formula; space group; system; functional; remark; result
Ca3Ga3Si2; Cmcm; -; r2SCAN; -; bulk modulus B0 54 GPa
AlVO3; R-3; -; HSE06; -; computed VBM–CBM gap 2.39 eV
ZrTi2N3; Immm; neutral N-site vacancy; r2SCAN; -; ΔM_tot per vacancy 0.00 μ_B
Mg3Al2Se6; R-3m; -; r²SCAN+rVV10; -; bulk modulus B0 43 GPa
Nb3Mo2Ru; P4/mmm; -; r2SCAN; -; bulk modulus B0 233 GPa
(0 0 1) Ta2ReSeS5 surface; Cm; -; r2SCAN; -; E_surf 0.04 J m-2
Y17Zr6WO36; P1; -; r2SCAN; the magnetic order is undecided; "maximum local magnetic moment 0.40 μ_B; μ_0M_s 0.01 T; min(E_non-FM) − EFM 0.0 meV per magnetic atom"
Sr2GeO4; Pna2_1; -; r2SCAN; -; enthalpy of formation -2.75 eV per atom
(1 0 5) Ti3N2 surface; Immm; -; r²SCAN+rVV10; -; E_surf 2.42 J m-2
ScCrTeO6; P-31c; neutral O-site vacancy, O-rich; HSE06; -; formation energy E_f 3.35 eV
Re3Fe; I4/mmm; -; r2SCAN; -; bulk modulus B0 324 GPa
CdZn4O5; I-4m2; -; the study of doping limits (r²SCAN, against HSE06's band edges); -; "n-type pinning energy below the CBM -1.688 eV; p-type doping limit above the VBM 0.12 eV"
Sr10Bi4O3; I4/mmm; -; r2SCAN; -; "shear elastic modulus 20 GPa; Young's modulus of elasticity 52 GPa"
NbPd6Ag; Cmmm; -; r2SCAN; -; average volume per atom 15.4 Å³ per atom
La2CuSi2; C2/m; -; r2SCAN; -; enthalpy of formation -0.70 eV per atom
MgNi7Ge12O32; Cm; -; r²SCAN+U; -; average volume per atom 10.2 Å³ per atom
(1 0 5) CsLiZnTe2 surface; I-4m2; -; r²SCAN+rVV10; -; E_surf 0.37 J m-2
Ag2ZnSiS4; Pc; -; r²SCAN, without spin-orbit coupling, over all directions; -; conduction-band effective mass 0.24 m0
NbSe2Cl2; P-1; -; r²SCAN+rVV10; -; "crystallographic density Dx 4.49 g/cm^3; E_hull (compound itself excluded from the hull) -9 meV/atom; atomization energy per atom 4.13 eV per atom"
(10-10) Sm3AgSiS7 surface; P6_3; -; the study of adsorption in HSE06+D4 (starting from r²SCAN's structures); at this coverage; ΔE_ads of H (HSE06-D4) 1.00 eV
stannite Cu2ZnSiTe4; -; Cl at an interstitial site; the study of a defect (r²SCAN+rVV10, against HSE06's band edges); -; "defect formation energy E_f (EF at midgap, most favorable chemical potentials) 2.99 eV; interstitial E_f at EF = Eg/2 (elemental chemical potential) 1.12 eV"
Th2N2Te; I4/mmm; -; HSE06; -; "computed Eg^dir 2.34 eV; computed E_gap with SO coupling 1.94 eV"
HoBi7Zn16V8O48; P1; -; r2SCAN; 4f moments left out; magnetic moment per atom 0.00 μB/atom
SrCd4Ge2; Cmmm; -; RPBE; relaxed again to a volume 8% larger than its try's; H adsorption energy (RPBE) 0.26 eV